Calculations on Sc6TeO12 (R-3, No. 148) with r2SCAN meta-GGA yield a BTE-calculated LTC along the a axis at room temperature using r2SCAN of 7.24 W/(m K), a κ_lat,b (300 K, BTE, r2SCAN) of 7.24 W/(m K), a κL,c(300 K) from DFT (r2SCAN) + phonon BTE of 9.27 W/(m K), a MFP below which phonons contribute 50% of κ_lat at room temperature (r²SCAN, BTE) of 57.9 nm, a r2SCAN-BTE orientationally averaged lattice thermal conductivity at room temperature in the isotopically pure limit of 7.94 W/(m K) and a four-phonon scattering fraction for heat-carrying modes at room temperature from the Boltzmann transport equation with r2SCAN of 10.0 %.

Calculations on La6MoO12 (R-3, No. 148) with r2SCAN meta-GGA yield a BTE-calculated LTC along the a axis at room temperature using r2SCAN of 2.71 W/(m K), a κ_lat,b (300 K, BTE, r2SCAN) of 2.71 W/(m K), a κL,c(300 K) from DFT (r2SCAN) + phonon BTE of 3.50 W/(m K), a MFP below which phonons contribute 50% of κ_lat at room temperature (r²SCAN, BTE) of 34.2 nm, a r2SCAN-BTE orientationally averaged lattice thermal conductivity at room temperature in the isotopically pure limit of 2.98 W/(m K) and a four-phonon scattering fraction for heat-carrying modes at room temperature from the Boltzmann transport equation with r2SCAN of 5.1 %.

With r2SCAN meta-GGA, we obtain for CdZn7O8 (P3m1) a BTE-calculated LTC along the a axis at room temperature using r2SCAN of 14.53 W/(m K), a κ_lat,b (300 K, BTE, r2SCAN) of 14.53 W/(m K), a κL,c(300 K) from DFT (r2SCAN) + phonon BTE of 16.34 W/(m K), a MFP below which phonons contribute 50% of κ_lat at room temperature (r²SCAN, BTE) of 62.2 nm, a r2SCAN-BTE orientationally averaged lattice thermal conductivity at room temperature in the isotopically pure limit of 16.36 W/(m K) and a four-phonon scattering fraction for heat-carrying modes at room temperature from the Boltzmann transport equation with r2SCAN of 11.0 %.

Calculations on MgBe2As2 (P-3m1, No. 164) with r2SCAN meta-GGA yield a BTE-calculated LTC along the a axis at room temperature using r2SCAN of 13.38 W/(m K), a κ_lat,b (300 K, BTE, r2SCAN) of 13.38 W/(m K), a κL,c(300 K) from DFT (r2SCAN) + phonon BTE of 8.27 W/(m K), a MFP below which phonons contribute 50% of κ_lat at room temperature (r²SCAN, BTE) of 23.4 nm, a r2SCAN-BTE orientationally averaged lattice thermal conductivity at room temperature in the isotopically pure limit of 11.80 W/(m K) and a four-phonon scattering fraction for heat-carrying modes at room temperature from the Boltzmann transport equation with r2SCAN of 13.9 %.

Calculations on Li4Ge3SiO10 (P1, No. 1) with r2SCAN meta-GGA yield a BTE-calculated LTC along the a axis at room temperature using r2SCAN of 11.32 W/(m K), a κ_lat,b (300 K, BTE, r2SCAN) of 7.94 W/(m K), a κL,c(300 K) from DFT (r2SCAN) + phonon BTE of 9.27 W/(m K), a MFP below which phonons contribute 50% of κ_lat at room temperature (r²SCAN, BTE) of 89.6 nm, a r2SCAN-BTE orientationally averaged lattice thermal conductivity at room temperature in the isotopically pure limit of 9.56 W/(m K) and a four-phonon scattering fraction for heat-carrying modes at room temperature from the Boltzmann transport equation with r2SCAN of 11.0 %.

Calculations on orthorhombic ZnSiN2 (Pna21) with r2SCAN+rVV10 yield a BTE-calculated LTC along the a axis at room temperature using r2SCAN of 53.16 W/(m K), a κ_lat,b (300 K, BTE, r2SCAN) of 55.80 W/(m K), a κL,c(300 K) from DFT (r2SCAN) + phonon BTE of 63.71 W/(m K), a MFP below which phonons contribute 50% of κ_lat at room temperature (r²SCAN, BTE) of 759.8 nm, a r2SCAN-BTE orientationally averaged lattice thermal conductivity at room temperature in the isotopically pure limit of 59.65 W/(m K) and a four-phonon scattering fraction for heat-carrying modes at room temperature from the Boltzmann transport equation with r2SCAN of 3.6 %.

Calculations on chalcopyrite LiAlTe2 with r2SCAN+rVV10 yield a BTE-calculated LTC along the a axis at room temperature using r2SCAN of 5.64 W/(m K), a κ_lat,b (300 K, BTE, r2SCAN) of 5.64 W/(m K), a κL,c(300 K) from DFT (r2SCAN) + phonon BTE of 7.56 W/(m K), a MFP below which phonons contribute 50% of κ_lat at room temperature (r²SCAN, BTE) of 81.4 nm, a r2SCAN-BTE orientationally averaged lattice thermal conductivity at room temperature in the isotopically pure limit of 6.54 W/(m K) and a four-phonon scattering fraction for heat-carrying modes at room temperature from the Boltzmann transport equation with r2SCAN of 15.0 %.

Calculations on ScGa3N4 (Cm) with r2SCAN meta-GGA yield a BTE-calculated LTC along the a axis at room temperature using r2SCAN of 61.00 W/(m K), a κ_lat,b (300 K, BTE, r2SCAN) of 81.58 W/(m K), a κL,c(300 K) from DFT (r2SCAN) + phonon BTE of 58.27 W/(m K), a MFP below which phonons contribute 50% of κ_lat at room temperature (r²SCAN, BTE) of 158.4 nm, a r2SCAN-BTE orientationally averaged lattice thermal conductivity at room temperature in the isotopically pure limit of 69.84 W/(m K) and a four-phonon scattering fraction for heat-carrying modes at room temperature from the Boltzmann transport equation with r2SCAN of 3.0 %.

With r2SCAN+rVV10, we obtain for HgCdTe2 (R3m, No. 160) a BTE-calculated LTC along the a axis at room temperature using r2SCAN of 1.14 W/(m K), a κ_lat,b (300 K, BTE, r2SCAN) of 1.14 W/(m K), a κL,c(300 K) from DFT (r2SCAN) + phonon BTE of 0.94 W/(m K), a MFP below which phonons contribute 50% of κ_lat at room temperature (r²SCAN, BTE) of 13.1 nm, a r2SCAN-BTE orientationally averaged lattice thermal conductivity at room temperature in the isotopically pure limit of 1.08 W/(m K) and a four-phonon scattering fraction for heat-carrying modes at room temperature from the Boltzmann transport equation with r2SCAN of 46.0 %.

Calculations on Ra2Sc2O5 (Pbam, No. 55) with r2SCAN meta-GGA yield a BTE-calculated LTC along the a axis at room temperature using r2SCAN of 5.35 W/(m K), a κ_lat,b (300 K, BTE, r2SCAN) of 4.48 W/(m K), a κL,c(300 K) from DFT (r2SCAN) + phonon BTE of 4.70 W/(m K), a MFP below which phonons contribute 50% of κ_lat at room temperature (r²SCAN, BTE) of 59.6 nm, a r2SCAN-BTE orientationally averaged lattice thermal conductivity at room temperature in the isotopically pure limit of 4.85 W/(m K) and a four-phonon scattering fraction for heat-carrying modes at room temperature from the Boltzmann transport equation with r2SCAN of 5.0 %.

With r2SCAN meta-GGA, we obtain for HgGa4Sb4Te (R3m, No. 160) a BTE-calculated LTC along the a axis at room temperature using r2SCAN of 4.79 W/(m K), a κ_lat,b (300 K, BTE, r2SCAN) of 4.79 W/(m K), a κL,c(300 K) from DFT (r2SCAN) + phonon BTE of 1.22 W/(m K), a MFP below which phonons contribute 50% of κ_lat at room temperature (r²SCAN, BTE) of 29.3 nm, a r2SCAN-BTE orientationally averaged lattice thermal conductivity at room temperature in the isotopically pure limit of 3.65 W/(m K) and a four-phonon scattering fraction for heat-carrying modes at room temperature from the Boltzmann transport equation with r2SCAN of 21.9 %.

With r2SCAN meta-GGA, we obtain for LaAgOSe (P4/nmm, No. 129) a BTE-calculated LTC along the a axis at room temperature using r2SCAN of 2.34 W/(m K), a κ_lat,b (300 K, BTE, r2SCAN) of 2.34 W/(m K), a κL,c(300 K) from DFT (r2SCAN) + phonon BTE of 0.61 W/(m K), a MFP below which phonons contribute 50% of κ_lat at room temperature (r²SCAN, BTE) of 3.2 nm, a r2SCAN-BTE orientationally averaged lattice thermal conductivity at room temperature in the isotopically pure limit of 1.77 W/(m K) and a four-phonon scattering fraction for heat-carrying modes at room temperature from the Boltzmann transport equation with r2SCAN of 15.1 %.